r²SCAN+rVV10 run on C12H16Br2N2Na2O7S2 (C2) finished: E_form = -0.45 eV atom⁻¹
r2SCAN run on TiPt4Al3 (Pmma) finished: E_form = -1.01 eV atom⁻¹
r²SCAN+U run on Mn₂VO₄ (Cm, #8) finished: E_form = -2.17 eV atom⁻¹
r2SCAN run on LiAg₅Cl₆ (C2/m, #12) finished: E_form = -0.87 eV atom⁻¹
r2SCAN run on Na₃Sc₂SbSe₆ (C2/m, #12) finished: E_form = -1.47 eV atom⁻¹
r2SCAN run on PbBiO₂Br (Cmcm, #63) finished: E_form = -1.34 eV atom⁻¹
r2SCAN run on SrRu₃Sn₆ (Cmcm, #63) finished: E_form = -0.28 eV atom⁻¹
r2SCAN run on Y3Fe4B4C3 (I4/mmm) finished: E_form = -0.39 eV atom⁻¹
r2SCAN run on SrAg₆Si₂ (P4/mmm, #123) finished: E_form = -0.15 eV atom⁻¹
r2SCAN run on CrRuAs (P-62m) finished: E_form = -0.27 eV atom⁻¹
r2SCAN run on La₂Ru₃RhGe₄ (P4̄m2, #115) finished: E_form = -0.81 eV atom⁻¹
r2SCAN run on V₁₂PdGe₃ (Pmmm, #47) finished: E_form = -0.32 eV atom⁻¹
r²SCAN+U run on Cu₂MnO₅ (C2/m, #12) finished: E_form = -0.90 eV atom⁻¹
r2SCAN run on Y₂Cu₄Zn₅ (Immm, #71) finished: E_form = -0.25 eV atom⁻¹
r2SCAN run on Ag₆Ga₈Sn (R3̄, #148) finished: E_form = 0.08 eV atom⁻¹
r2SCAN run on Na₂Sc₂PaS₆ (C2/m, #12) finished: E_form = -1.96 eV atom⁻¹
r²SCAN+rVV10 run on HfCl₃ (P6₃/mcm, #193) finished: E_form = -2.02 eV atom⁻¹; vs experiment: HfCl3 (phase not stated): formation enthalpy = -195 kcal/mol (298 K)
r2SCAN run on KNaSnF₆ (Pna2₁, #33) finished: E_form = -2.97 eV atom⁻¹
r2SCAN run on Sc₂Mn₃Si₄ (P2₁/c, #14) finished: E_form = -0.58 eV atom⁻¹
r2SCAN run on TiNb₃Se₆ (P6₃22, #182) finished: E_form = -1.16 eV atom⁻¹
r2SCAN run on Sc₂Mg₂Zn (I4/mmm, #139) finished: E_form = -0.18 eV atom⁻¹
r2SCAN run on CaPt2Zn3 (P6/mmm) finished: E_form = -0.73 eV atom⁻¹
r2SCAN run on Y₄N₂S₃ (Pnnm, #58) finished: E_form = -2.20 eV atom⁻¹
r2SCAN run on MgTi₃Ni₄ (R3̄m, #166) finished: E_form = -0.33 eV atom⁻¹
r2SCAN run on Pd₇Au₃In (P1, #1) finished: E_form = -0.24 eV atom⁻¹
r2SCAN run on Tm₂RuB₆ (Pbam, #55) finished: E_form = -0.81 eV atom⁻¹
r2SCAN run on Sc₅HfAl₃ (P6₃/mcm, #193) finished: E_form = -0.35 eV atom⁻¹
r²SCAN+rVV10 run on YTe (P4/nmm) finished: E_form = -1.55 eV atom⁻¹
r2SCAN run on NaYb₂TaO₆ (Pmn2₁, #31) finished: E_form = -3.15 eV atom⁻¹
r²SCAN+rVV10 run on Bi₂S₃ (R3̄c, #167) finished: E_form = -0.39 eV atom⁻¹; vs experiment: Bi2S3 (Pnma): formation enthalpy = -143 kJ/mol (298 K)
r2SCAN run on BaNiSn₂ (R3̄m, #166) finished: E_form = -0.49 eV atom⁻¹
r2SCAN run on NaZnO (C2/m, #12) finished: E_form = -1.20 eV atom⁻¹